DFT results

Calculations on an O atom (bonded to 1 In and 2 Ga; 2.68 Å from the defect) at interstitial H (charge -1; as H on metal; nearest metals Ga at 1.5 Å, Zn at 2.3 Å, Ga at 3.1 Å, Ga at 3.2 Å and Ga at 3.2 Å) in amorphous In-Ga-Zn oxide (In:Ga:Zn = 1:2:1) with LAK on r2SCAN geometries (remark: such values missed their lab check; a learned potential made the glass; usually not the lowest form at this charge) yield a quadrupole coupling C_Q of ¹⁷O of 5.68 MHz.
With RPBE ΔSCF on r2SCAN+rVV10 geometries, we obtain for a surface W atom (bonded to 10 W, and to Cl of the adsorbate; level with the adsorbate-free surface's top heavy atom; one of 9 alike) beside reacted WOCl4 (split into ClOW (on W) and 3 × Cl (on W)) on bare W(110) (coverage 0.88 per nm²) (remark: its lab check passed, but had no case like this; other products may be lower) a core-level W 4f7/2 binding energy (from the Fermi level, calibrated to one measured line) of 31.22 eV and a core-level W 4f7/2 binding-energy shift (relative to the substrate's own line) of -0.18 eV.
Calculations on SiClI3(ads) → SiClI2(ads) + I(ads) on CoSi2(110) with mixed Co/Si termination with harmonic transition-state theory on RPBE//rev-vdW-DF2 (remark: the reactant is unbound in this method, so this means little) yield a log10 of the forward rate constant in s⁻¹ (200 °C) of 11.5, a log10 of the forward rate constant in s⁻¹ (300 °C) of 11.8 and a log10 of the forward rate constant in s⁻¹ (400 °C) of 12.0.
With r2SCAN+rVV10, we obtain for a Zr atom (bonded to 3 N and 2 C, and to 2 O of the surface) of intact adsorbed ZrCp(NMe2)3 on hydroxylated monoclinic ZrO2(-111) surface (4.5 bridging OH/nm²) (0.75 nm⁻² coverage) (remark: partly dissociated, with a bond stretched by over 18%; a bond of the surface opens) a height above the adsorbate-free surface's top heavy atom of 1.5 Å.